Q: What does r2SCAN+D3(BJ) give for C12Cl8N4S2 (C2/m, monoclinic)?
A: The formation enthalpy is 0.23 eV atom⁻¹.

Q: What does PBEsol give for SnZn7 (Fm-3m, cubic)?
A: The formation enthalpy is 0.11 eV atom⁻¹.

Q: What does PBEsol give for IrMoO5 (Amm2, orthorhombic)?
A: The formation enthalpy is -1.37 eV atom⁻¹.

Q: What does PET-OMAD-S (machine-learned potential) give for Au4B4SSe6Te (P1, triclinic)?
A: The formation enthalpy is 0.04 eV atom⁻¹.

Task: estimate the LDA result for AsNa2O4Y (P2/m, monoclinic) (remark: doubtful: it includes the strain energy of another functional's geometry).
Answer: formation enthalpy -2.25 eV atom⁻¹

Q: What does PET-OMat-S (machine-learned potential) give for Ba2CoNiN2 (Pmmm)?
A: The formation enthalpy is -0.39 eV atom⁻¹.

Task: estimate the r2SCAN result for AuCu2GaMg4 (R-3m, rhombohedral).
Answer: formation enthalpy -0.22 eV atom⁻¹

Q: What does LDA give for Mg2NiS4 (Imma, orthorhombic)?
A: The formation enthalpy is -0.92 eV atom⁻¹.

Task: estimate the rev-vdW-DF2 result for Sn2TiS2Se4 (P-3m1).
Answer: formation enthalpy -0.65 eV atom⁻¹

Task: estimate the MACE-MPA-0 (machine-learned potential) result for Fe4Ge4Hf2Ti (Immm, orthorhombic).
Answer: formation enthalpy -0.43 eV atom⁻¹

Q: What does r2SCAN give for Al4Cr3Fe (P4/mmm, tetragonal) (remark: not the ground state)?
A: The formation enthalpy is -0.16 eV atom⁻¹.

Q: What does WC give for Br6Cs2Ta (Fm-3m, cubic)?
A: The formation enthalpy is -1.66 eV atom⁻¹.

Q: What does PBEsol give for Rb2KRuF6 (Fm-3m)?
A: The formation enthalpy is -2.34 eV atom⁻¹.

Q: What does vdW-DF2 give for Al8TaTi3 (Cm, monoclinic) (remark: doubtful: it includes the strain energy of another functional's geometry)?
A: The formation enthalpy is -0.37 eV atom⁻¹.

Q: What does SOGGA11 give for GaTi5 (Cmmm, orthorhombic)?
A: The formation enthalpy is -0.18 eV atom⁻¹.

Q: What does HSE06 give for GaRu2Zn (I4/mmm, tetragonal) (remark: doubtful: it includes the strain energy of another functional's geometry)?
A: The formation enthalpy is -0.02 eV atom⁻¹.